DFT results

the reaction NH3* + O* → NH2* + OH* on Mo(110) by harmonic transition-state theory on optB88-vdW//rev-vdW-DF2 (remark: the same calculation in rev-vdW-DF2 missed its lab check on barriers; the barrier may be too low, as DFT didn't follow the whole path) => log10 of the site-normalized backward rate constant in s⁻¹ at unit coverages, 300 °C 7.9
splitting of RuCl2(CO)2* into RuCl2(CO)* and CO* on the (0001) face of ruthenium with preadsorbed nitrogen at 5.9 × 10¹⁴ cm⁻², slab area 1.02 × 10⁻¹⁴ cm² per cell by harmonic transition-state theory on optB88-vdW//rev-vdW-DF2 (remark: the same calculation in rev-vdW-DF2 missed its lab check on clean surfaces' barriers; the layer rearranges into a higher form than its reference, and a lower one may exist; the barrier may be too high, as the path starts above the reactants' lowest state; the saddle has no imaginary mode on a rigid slab) => log10 of the site-normalized backward rate constant in s⁻¹ at unit coverages, 300 °C 0.6